Calculated properties

[HISS] wurtzite AlN (space group P63mc), Ir on Al's site, net spin 2 μB at charge 0 and 3 μB at charge -1 (remark: such values missed their lab check): vertical emission energy if radiative (electron capture at charge 0) = 1.94 eV, vertical photoionization energy (electron release from charge -1) = 4.03 eV, vertical emission energy if radiative (hole capture at charge -1) = 2.58 eV, vertical photoionization energy (hole release from charge 0) = 4.68 eV
[hybrid DFT (HSE06)] cubic Y2O3 (space group Ia-3), Co on Y's site, on the Y site with 6 O neighbours at a mean 2.28 Å, net spin 5 μB at charge +3 and 6 μB at charge +2 (remark: the same atoms are lower as another defect; may be a broken-symmetry spin state; the spin is unsure; such energies were too low in their lab check): vertical emission energy if radiative (electron capture at charge +3) = 4.19 eV
[DFT (r2SCAN)] monoclinic HfO2 (space group P21/c, monoclinic), Si–Si defect pair (Si_Hf–Si_Hf), total magnetic moment 0 μB for q = 0 and 1 μB for q = -1 (remark: one charge is never the lowest (negative U); the host also self-traps holes; such energies were too low in their lab check): vertical emission energy if radiative (hole capture at charge -1) = 1.74 eV
[HISS] 4H-SiC (space group P63mc, hexagonal), P–vacancy defect pair (P_Si–Vac_Si), at the h site of Si and the k site of Si, spin moment 2 μB in charge state -1 and 1 μB in charge state -2 (remark: such values missed their lab check): vertical emission energy if radiative (electron capture at charge -1) = 0.59 eV, vertical photoionization energy (electron release from charge -2) = 1.45 eV, vertical emission energy if radiative (hole capture at charge -2) = 2.23 eV, vertical photoionization energy (hole release from charge -1) = 3.09 eV
[DD-r²SCAN] alpha-Al2O3, N-on-O substitution (N_O), total magnetic moment 1 μB for q = 0 and 0 μB for q = -1 (remark: such values missed their lab check): vertical emission energy if radiative (electron capture at charge 0) = 4.42 eV, vertical photoionization energy (electron release from charge -1) = 7.62 eV, vertical emission energy if radiative (hole capture at charge -1) = 2.53 eV, vertical photoionization energy (hole release from charge 0) = 5.73 eV
[DD-r²SCAN] ordered Hf0.5Zr0.5O2 (space group Pc, monoclinic), Ag-on-Hf substitution (Ag_Hf), total spin moment of 2 μB in the +1 charge state and 1 μB in the 0 charge state, with a metastable structure in the 0 charge state (remark: the same atoms are lower as another defect; such values missed their lab check): vertical emission energy if radiative (electron capture at charge +1) = 4.08 eV
[DFT (r2SCAN)] monoclinic Ga2O3, Zn-on-Ga substitution (Zn_Ga), Ga site, CN = 4 (O), d_avg = 1.84 Å, M = 1 μB (q = 0), 0 μB (q = -1), metastable at q = -1 (remark: such energies were too low in their lab check): vertical emission energy if radiative (electron capture at charge 0) = 2.08 eV
[DFT (r2SCAN)] Si-I, Sn–C defect pair (Sn_Si–C_i), total magnetic moment 1 μB for q = +1 and 0 μB for q = 0 (remark: such energies were too low in their lab check): vertical emission energy if radiative (electron capture at charge +1) = 0.56 eV, vertical photoionization energy (electron release from charge 0) = 0.72 eV, vertical photoionization energy (hole release from charge +1) = 0.22 eV
[HISS] InGaZnO4 (space group P2/m, monoclinic), N–Zn defect pair (N_O–Zn_Ga), ordered-cation cell, O site, neighbours 2 Ga + 2 Zn, d_avg = 1.99 Å, M = 2 μB (q = 0), M = 1 μB (q = -1), metastable at q = -1 (remark: one charge is never the lowest (negative U); the pair isn't bound at some charges; such values missed their lab check): vertical emission energy if radiative (electron capture at charge 0) = 1.19 eV, vertical photoionization energy (electron release from charge -1) = 3.22 eV, vertical emission energy if radiative (hole capture at charge -1) = 0.82 eV, vertical photoionization energy (hole release from charge 0) = 2.86 eV
[HISS] rutile TiO2, Rh-on-Ti substitution (Rh_Ti), total magnetic moment 1 μB for q = 0 and 0 μB for q = -1 (remark: depends on the cell's size; such values missed their lab check): vertical emission energy if radiative (electron capture at charge 0) = 1.83 eV, vertical photoionization energy (electron release from charge -1) = 3.39 eV
[hybrid DFT (HSE06)] bixbyite In2O3 (space group Ia-3), Se on O's site, net spin 1 μB at charge +5 and 0 μB at charge +4 (remark: it has rearranged away from the named sites; one charge is never the lowest (negative U); an unsure charge correction; such energies were too low in their lab check): vertical emission energy if radiative (electron capture at charge +5) = 1.48 eV
[hybrid DFT (HSE06)] cubic diamond (C), O-vacancy complex (O_C–Vac_C), total magnetic moment 1 μB for q = +1 and 2 μB for q = 0 (remark: may be a broken-symmetry spin state; such energies were too low in their lab check): vertical emission energy if radiative (electron capture at charge +1) = 3.45 eV, vertical photoionization energy (electron release from charge 0) = 3.66 eV, vertical emission energy if radiative (hole capture at charge 0) = 1.63 eV, vertical photoionization energy (hole release from charge +1) = 1.85 eV
[HISS] alpha-quartz SiO2, Sn–H defect pair (Sn_Si–H_i), total magnetic moment 1 μB for q = 0 and 0 μB for q = -1 (remark: it has rearranged away from the named sites; such values missed their lab check): vertical emission energy if radiative (electron capture at charge 0) = 1.87 eV, vertical photoionization energy (electron release from charge -1) = 5.36 eV, vertical emission energy if radiative (hole capture at charge -1) = 3.61 eV, vertical photoionization energy (hole release from charge 0) = 7.11 eV
[DD-r²SCAN] HfSiO4 (space group I41/amd, tetragonal), Si-on-Hf antisite (Si_Hf), total magnetic moment 0 μB for q = 0 and 1 μB for q = -1 (remark: such values missed their lab check): vertical emission energy if radiative (electron capture at charge 0) = 0.57 eV, vertical photoionization energy (electron release from charge -1) = 5.20 eV, vertical emission energy if radiative (hole capture at charge -1) = 3.39 eV, vertical photoionization energy (hole release from charge 0) = 8.01 eV
[HISS] wurtzite GaN (space group P63mc), Ca on Ga's site next to Cd on Ga's site, net spin 1 μB at charge +1 and 0 μB at charge 0 (remark: the spin is unsure; may be a broken-symmetry spin state; such values missed their lab check): vertical emission energy if radiative (electron capture at charge +1) = 3.17 eV, vertical photoionization energy (hole release from charge +1) = 0.89 eV
[HISS] α-CaF2, F interstitial (F_i), total magnetic moment 1 μB for q = 0 and 0 μB for q = -1 (remark: such values missed their lab check): vertical emission energy if radiative (electron capture at charge 0) = 5.17 eV, vertical photoionization energy (electron release from charge -1) = 10.24 eV, vertical emission energy if radiative (hole capture at charge -1) = 0.36 eV, vertical photoionization energy (hole release from charge 0) = 5.42 eV